First-principles data

Task: estimate the r²SCAN result for RbBa2HfO4F (space group I4/mcm).
Answer: high-frequency dielectric constant ε_∞ 3.25, lowest zone-center optical phonon frequency 48 1/cm and top of the phonon spectrum at Γ with the LO–TO correction applied 733 1/cm

Q: What does r²SCAN give for Na5Sr6Mg7 (space group P-3m1)?
A: The theoretical density is 2.10 g cm⁻³, the E_hull (compound itself excluded from the hull) is 35 meV per atom, the cohesive energy of the solid is 1.59 eV/atom and the DOS(E_F) is 0.75 per eV per atom.